Computed values

Calculations on orthorhombic CsSnIO6 (Imma, no. 74) with r2SCAN yield a modulus of rigidity (G) of 67 GPa and a Young's modulus (Y) of 165 GPa.
Calculations on cubic LiRhIn2 (Fm-3m, no. 225) with r2SCAN yield a modulus of rigidity (G) of 41 GPa and a Young's modulus (Y) of 109 GPa.
Calculations on orthorhombic HoCrB4 (Cmmm, no. 65) with PBE yield a modulus of rigidity (G) of 206.9 GPa and a Young's modulus (Y) of 469 GPa.
Calculations on trigonal ScMgCuP2 (P3m1, no. 156) with r2SCAN yield a modulus of rigidity (G) of 48 GPa and a Young's modulus (Y) of 114 GPa.
Calculations on orthorhombic V4IrPtB4 (Immm, no. 71) with r2SCAN yield a modulus of rigidity (G) of 132 GPa and a Young's modulus (Y) of 342 GPa.
With r2SCAN+rVV10, we obtain for tetragonal RbTlRe2O8 (I-4, no. 82) a modulus of rigidity (G) of 10 GPa and a Young's modulus (Y) of 27 GPa.
Calculations on tetragonal Th3Si2 (P4/mbm, no. 127) with r2SCAN yield a modulus of rigidity (G) of 51 GPa and a Young's modulus (Y) of 130 GPa.
With PBE, we obtain for TiFeSi (P-62m) a modulus of rigidity (G) of 82 GPa and a Young's modulus (Y) of 212 GPa.
With r2SCAN, we obtain for orthorhombic VW2ReB4 (Pmm2, no. 25) a modulus of rigidity (G) of 178 GPa and a Young's modulus (Y) of 456 GPa.
Calculations on VPtSi (Pnma) with r2SCAN yield a modulus of rigidity (G) of 102 GPa and a Young's modulus (Y) of 257 GPa.
Calculations on hexagonal Y3Mg3Al2Si (P-62m, no. 189) with r2SCAN yield a modulus of rigidity (G) of 44 GPa and a Young's modulus (Y) of 107 GPa.
With r2SCAN, we obtain for rhombohedral Pd2Cu3Zn2 (R-3m, no. 166) a modulus of rigidity (G) of 43 GPa and a Young's modulus (Y) of 119 GPa.
Calculations on tetragonal Pd2AuZn (P4/mmm, no. 123) with r2SCAN yield a modulus of rigidity (G) of 46 GPa and a Young's modulus (Y) of 127 GPa.
Calculations on tetragonal YFe2B2 (I4/mmm, no. 139) (non-spin-polarized) with r2SCAN yield a modulus of rigidity (G) of 70 GPa and a Young's modulus (Y) of 177 GPa.
With r2SCAN, we obtain for monoclinic rubidium tantalate a modulus of rigidity (G) of 29 GPa and a Young's modulus (Y) of 78 GPa.
Calculations on NiB (P213) with r2SCAN yield a modulus of rigidity (G) of 107 GPa and a Young's modulus (Y) of 282 GPa.
Calculations on Os2Zn2In (I4/mmm) with r2SCAN yield a modulus of rigidity (G) of 65 GPa and a Young's modulus (Y) of 174 GPa.
Calculations on tetragonal Ta2NiC2 (I4/mmm, no. 139) with r2SCAN yield a modulus of rigidity (G) of 172 GPa and a Young's modulus (Y) of 429 GPa.
With r2SCAN, we obtain for orthorhombic WNiBe (Pnma, no. 62) a modulus of rigidity (G) of 155 GPa and a Young's modulus (Y) of 387 GPa.
Calculations on LuPt2Si2 (C2/m) with r2SCAN yield a modulus of rigidity (G) of 68.7 GPa and a Young's modulus (Y) of 181 GPa.
With r2SCAN, we obtain for Pt2NiSi (Fmmm) a modulus of rigidity (G) of 64.2 GPa and a Young's modulus (Y) of 176 GPa.
Calculations on hexagonal Rb3Bi (P63/mmc, no. 194) with r2SCAN+rVV10 yield a modulus of rigidity (G) of 6 GPa and a Young's modulus (Y) of 14 GPa.
Calculations on Ba3N2 (R-3c) with r2SCAN+rVV10 yield a modulus of rigidity (G) of 10.3 GPa and a Young's modulus (Y) of 28.8 GPa.
With r2SCAN, we obtain for RhIrSi2 (P21/m) (no spin) a modulus of rigidity (G) of 100 GPa and a Young's modulus (Y) of 261 GPa.
With PBE, we obtain for orthorhombic ScNiSi (Pnma, no. 62) a modulus of rigidity (G) of 72 GPa and a Young's modulus (Y) of 183 GPa.
With r2SCAN, we obtain for Lu2Te3 (Fddd) a modulus of rigidity (G) of 25 GPa and a Young's modulus (Y) of 62 GPa.
Calculations on orthorhombic Ti5W3B4N4 (Amm2, no. 38) with r2SCAN yield a modulus of rigidity (G) of 196 GPa and a Young's modulus (Y) of 483 GPa.
With r2SCAN, we obtain for trigonal LuRu2C2 (P-3m1, no. 164) a modulus of rigidity (G) of 104.3 GPa and a Young's modulus (Y) of 271 GPa.
Calculations on cubic Ti3P (Pm-3n, no. 223) with r2SCAN yield a modulus of rigidity (G) of 60 GPa and a Young's modulus (Y) of 159 GPa.
With r2SCAN, we obtain for V2SiP (Pmn21) a modulus of rigidity (G) of 117 GPa and a Young's modulus (Y) of 278 GPa.
With r2SCAN, we obtain for tetragonal Sc2Co2Pb (P4/mbm, no. 127) a modulus of rigidity (G) of 48 GPa and a Young's modulus (Y) of 121 GPa.
Calculations on tetragonal ordered Ba0.5Sr0.5OsO3 (P4/mmm, no. 123) with r2SCAN yield a modulus of rigidity (G) of 95 GPa and a Young's modulus (Y) of 246 GPa.